La2FeSnO6 (R-3) / r²SCAN (remark: not the ground state) / largest spin moment on one atom: 3.550 μB
VAlF$_5$ (Immm) / HSEsol / largest spin moment on one atom: 2.416 μB
Fe2Co3Ge (P-3m1) / r²SCAN+rVV10 / largest spin moment on one atom: 3.145 μB
wolframite-type GaTaO$_4$, H incorporated on the O sublattice (H$_{O}$) (next to 2 Ga and 1 Ta), 1/16 substitution / PBEsol (remark: doubtful: differences from other cells or methods may come from unequal k-meshes, smearings or other settings) / largest spin moment on one atom: 0.221 μB
SrMoGeO$_5$ (C2/c) / LDA (remark: doubtful: the moment doesn't fit the electron count, so bands are partly filled on this k-mesh) / largest spin moment on one atom: 1.217 μB
V2MoMn, (110) film, about 8 Å thick, with Fe for the outermost Mn / PBEsol (remark: doubtful) / largest spin moment on one atom: 0.964 μB
cubic perovskite TlMnCl$_3$ (Pm-3m) / EV93 / largest spin moment on one atom: 4.403 μB; vs measured: TlMnCl3 (phase not stated): ordered moment = 4.7 μB (for Mn, 77 K)
Mg3MnO4 (I4/mmm), (100) surface, 10.6 Å film / HSE06 (remark: not the ground state) / largest spin moment on one atom: 4.381 μB